First-principles data

bare Cu(111), surface Cu atom (bonded to 9 Cu, and to Br and Hf of the adsorbate; 0.1 Å above the adsorbate-free surface's top heavy atom; one of 2 alike) beside intact adsorbed HfBr4, coverage 1.14 per nm²
functional: r2SCAN on r2SCAN+rVV10 geometries
Q_Bader of Cu (ground state): 0.08 e
Q_Bader of Cu (final state, incl. core-hole charge): 0.58 e